Compound	Symmetry	Case	Method	Remark	Result
adsorbate-free Mo(110)	-	band of the bend of CH bonded to two C and two Mo (mixed with the C-C stretch of CH bonded to two C and two Mo; the 5th highest in wavenumber of 7 such; 2 modes per cell) at the reacting site after the step RuCp2 → Ru(C5H5)* + C5H5*, 1.1 nm² surface cell	r²SCAN+rVV10	the product may have lower forms	share of the named motion in the band 49 %
bare CoO(100)	-	reaction Co* + TaCl5(g) → [1 Ta in Co's place, with 3 Cl adsorbed]* + CoCl2(g) at a top Co atom (originally bonded to 5 O), 1.42 nm² cell	r²SCAN+rVV10	not checked against measurements; a structure isn't fully relaxed	reaction energy of the conversion -2.67 eV
the reaction Mo(PF3)6* → Mo(PF3)5* + PF3* on Si-terminated tetragonal MoSi2(112) precovered with 1.2 N(CH3)2 per nm²	-	1.65 nm² cell	harmonic transition-state theory on optB88-vdW//rev-vdW-DF2	the same calculation in rev-vdW-DF2 missed its lab check on clean surfaces' barriers; may be too fast, as any rise to the separated fragments isn't counted	log10 of the forward rate constant in s⁻¹ (200 °C) 0.7; log10 of the forward rate constant in s⁻¹ (300 °C) 2.9; log10 of the forward rate constant in s⁻¹ (400 °C) 4.4; log10 of the reaction probability per collision from the gas (300 °C, if the layer doesn't block it) -7.7
a free-standing (112) film of 8 cation layers cut from tetragonal (P42/nmc) Hf0.5Zr0.5O2	-	indexed on a 3.6 × 3.6 × 5.2 Å cell, Hf and Zr in alternate planes, at -1.5% biaxial strain, bare	HSE06 on r²SCAN+rVV10 geometries	not checked against measurements; the k-mesh can miss a band edge	ionisation energy (mean of both faces) 7.01 eV; electron affinity (mean of both faces) 2.12 eV
post-reactive complex for WOF4 + Ga(CH3)3 → WO(CH3)F3 + Ga(CH3)2F (ligand exchange, gas phase)	-	singlet state	ωB97X-D3(BJ) (ωB97X-V for some structures)	-	entropy at 298 K and 1 bar relative to the separated reactants -166.4 J/(mol K)
monoclinic ZrO2	-	F at an interstitial site adjacent to Ge on the Zr site, charge 0, spin 1/2, about C1 symmetry, nucleus: Ge with 4 O at 1.80 to 1.83 Å, part of the defect, 3.57 Å from the atom with the most spin	DD-PBE0 on HSE06 geometries	a lower, rearranged state exists; the isotropic part lacks core polarization	isotropic ⁷³Ge hyperfine coupling a 0.13 MHz; axial ⁷³Ge hyperfine coupling b (A∥ = a + 2b) -0.04 MHz
Ge(100)-p(2×2) (clean, buckled dimers)	-	C atom (in CH3; bonded to 3 H, and to Ge of the surface) of the adsorbed product of the step AlMe3 → AlMe2* + Me*, areal coverage of 0.78 per square nanometer	r²SCAN ΔSCF on r²SCAN+rVV10 geometries	not checked against measurements; the product may have lower forms	core-level C 1s binding-energy shift (relative to C bonded to 3 H and Al in gaseous AlMe3) -0.87 eV; initial-state part of the C 1s shift (relative to C bonded to 3 H and Al in gaseous AlMe3) 1.39 eV; final-state (screening) part of the C 1s shift (relative to C bonded to 3 H and Al in gaseous AlMe3) -2.26 eV
amorphous In-Ga-Zn oxide (In:Ga:Zn = 3:2:1)	-	O atom (bonded to 2 In, 1 Ga and 1 Zn at 1.91 to 2.40 Å), defect-free, quenched sample 3	HSE06 on r²SCAN geometries	such values missed their lab check; a learned potential made the glass	quadrupole coupling C_Q of ¹⁷O 4.65 MHz
N on O's site with added F near the interface of amorphous SiO2 on amorphous InGaZnO4	-	6.5 Å into the amorphous InGaZnO4 from interface 1	HISS	one site in one model; a metastable level in HSE06; the glass itself may hold the carrier; includes a wider rearrangement of the stack; its depth differs with its charge; the same calculation in HSE06 missed its lab check	transition level above valence band of amorphous InGaZnO4 (+1/0) 3.33 eV; transition level above valence band of amorphous InGaZnO4 (0/-1) 2.90 eV
α-AlF3(11-20) slab	-	reaction Al* + 3 F* + 2 Ga(NMe2)3(g) → Al vacancy + AlF(NMe2)2(g) + 2 GaF(NMe2)2(g) at a top Al atom (originally bonded to 5 F), 1.39 nm² supercell	ωB97M-V//r²SCAN+rVV10	r2SCAN+rVV10 missed its lab check on which materials etch	overall reaction energy per atom removed 4.61 eV
zinc-blende InP	F-43m	P-on-In antisite defect adjacent to Be on the In site, charge 0, Cs symmetry, local vibrational mode: the 11th highest of 13 found about its light atoms, in a phonon gap	r2SCAN	further local modes may be missing	share of the mode's kinetic energy (on a P 2.31 Å from the defect's P) 0.19; share of the mode's kinetic energy (on a P 2.27 Å from the defect's Be) 0.19; share of the mode's kinetic energy (on a P 2.24 Å from the defect's Be, the higher in share of 2 such) 0.12; share of the mode's kinetic energy (on the defect's Be) 0.12; share of the mode's kinetic energy (on a P 2.24 Å from the defect's Be, the lower in share of 2 such) 0.10; share of the mode's kinetic energy (on the defect's P) 0.03
surface step AlH(acac)* → AlH* + acac* on the Pt(111) surface	-	acac: acetylacetonate	rev-vdW-DF2	this method puts whole depositions too far uphill; a pose with a barely broken bond is lower	reaction energy (each species adsorbed separately) 1.17 eV
Ga vacancy with added 2 H near the interface of Al2O3 on As-terminated In0.5Ga0.5As(001)	-	d = 5.4 Å into In0.5Ga0.5As, interface 1: upper As-term. In0.5Ga0.5As(001)/Al2O3	HSE06	one site in one model	net spin moment (charge state -1) 0.00 μB
HfO2(-111) (monoclinic, hydroxylated, 2.3 terminal OH nm⁻² + 2.3 bridging OH nm⁻²)	-	O atom (in C2CoNO3; bonded to C; one of 2 alike) of the adsorbed product of the step Co(CO)3(NO) → Co(CO)2(NO)* + CO, areal coverage of 0.76 per square nanometer	r²SCAN+rVV10	the product may have lower forms	bond length O-C 1.15 Å; height above the adsorbate-free surface's top heavy atom 1.7 Å
amorphous indium zinc oxide with an atomic In:Zn ratio of 1:3	-	Zn atom (bonded to 4 O; to 5 O without the defect; 2.10 Å from the defect) at an O vacancy (charge 0; the missing O was bonded to 1 In and 3 Zn; nearest metals In at 1.7 Å, Zn at 1.8 Å, Zn at 2.1 Å, Zn at 2.5 Å and In at 3.3 Å)	r2SCAN	such values missed their lab check; a learned potential made the glass; it may ionize in a larger cell	quadrupole coupling C_Q of ⁶⁷Zn -19.6 MHz; field-gradient asymmetry η 0.47
the reaction SiH3CH3* → SiH2CH3* + H* on Si-terminated NiSi2(111) precovered with 5.2 CH3 per nm²	-	1.15 nm² cell	harmonic transition-state theory on RPBE//rev-vdW-DF2	-	log10 of the backward rate constant in s⁻¹ (300 °C, per site at unit coverages) 2.2; log10 of the reaction probability per collision from the gas (300 °C, if the layer doesn't block it) -16.3
gaseous VEtCl3	-	name: trichloro(ethyl)vanadium	G0W0@ωB97X-D3(BJ)//ωB97X-D3(BJ)	not checked against measurements	binding energy of occupied level 19 (counted from the highest, with levels of like energy grouped) 24.6 eV; binding energy of occupied level 20 (counted from the highest, with levels of like energy grouped) 24.7 eV; binding energy of occupied level 21 (counted from the highest, with levels of like energy grouped) 25.1 eV
amorphous indium gallium oxide with an atomic In:Ga ratio of 1:2	-	Ga atom (bonded to 4 O; 3.55 Å from the defect) at an O vacancy (charge +2; the missing O was bonded to 2 In and 1 Ga; nearest metals Ga at 2.2 Å, In at 2.5 Å, Ga at 2.5 Å, In at 2.9 Å and In at 3.5 Å)	HSE06 on r²SCAN geometries	such values missed their lab check; a learned potential made the glass	quadrupole coupling C_Q of ⁷¹Ga 19.2 MHz
SiO2 on Si0.75Ge0.25(001) strained to Si	-	Si atom (bonded to 3 Si at 2.35 to 2.41 Å; 0.0 Å from the defect's centre; 0.9 Å into the Si0.75Ge0.25 from the interface) at a Si dangling bond (backed by three Si) (charge 0; spin moment 1 μB; 0.8 Å into the Si0.75Ge0.25 from the interface) in a stack	HSE06	one small model of the interface; the alloy is an ordered stand-in	intrinsic-atomic-orbital (IAO) charge of Si (ground state) -0.02 e
gaseous PhNMe2	-	name: N,N-dimethylaniline	G0W0@ωB97X-D3(BJ)//ωB97X-D3(BJ)	-	binding energy of occupied level 7 (counted from the highest, with levels of like energy grouped) 13.4 eV; binding energy of occupied level 8 (counted from the highest, with levels of like energy grouped) 13.7 eV; binding energy of occupied level 9 (counted from the highest, with levels of like energy grouped) 14.2 eV; binding energy of occupied level 10 (counted from the highest, with levels of like energy grouped) 14.3 eV; binding energy of occupied level 11 (counted from the highest, with levels of like energy grouped) 15.3 eV; binding energy of occupied level 12 (counted from the highest, with levels of like energy grouped) 15.7 eV
bare Cu(111)	-	Co atom (in C5H5Co; bonded to 5 C, and to 3 Cu of the surface) of the adsorbed product of the step Co(C5H5)(CO)* → Co(C5H5)* + CO* (earlier: CoCp(CO)2 dissociates at its bond to CO), coverage 1.14 per nm²	RPBE ΔSCF on r²SCAN+rVV10 geometries	not checked against measurements; may be in another magnetic state; the product may have lower forms; less sure for a transition metal in a compound	core-level Co 2p3/2 binding-energy shift (relative to Co bonded to 7 C in gaseous CoCp(CO)2, after adding the adsorbate-free surface's work function) -3.99 eV
the aqueous cleavage of the Si-N bond of Si(NH2)3-NH2 (a cluster model of silicon nitride) by HF	-	4 further explicit waters, etchant at 1 mol/L, associative path	PBE0-D3(BJ)/SMD//B3LYP-D4	this method missed its lab check; the change with temperature is unreliable; ωB97M-V's Si-N barriers are far below those from measured etch rates	log10 of the Eyring rate per bond in s⁻¹ (80 °C, 1 mol/L of etchant) 9.0
Ti(N(CH3)2)2Cl2 adsorbed on Al-terminated Al3Ti(110) precovered with 17.1 H per nm²	-	supercell area of 1.4 nm²	RPBE//rev-vdW-DF2	the same calculation in rev-vdW-DF2 missed its lab check on clean surfaces; the layer rearranges into a higher form than its reference, and a lower one may exist; the search may have missed a lower arrangement of the layer	adsorption energy (negative if bound) 0.51 eV; change in adsorption energy from the clean surface (positive if weaker) 0.67 eV
V_O near the a-Al2O3/1L-MoS2 interface	-	d = 4.8 Å from interface 2 into a-Al2O3, local coordination 3 × Al	HSE06+D3(BJ)	one site in one model; this method missed its lab check	isotropic Al-27 hyperfine coupling of the atom with the most spin (charge state +1) 321.7 MHz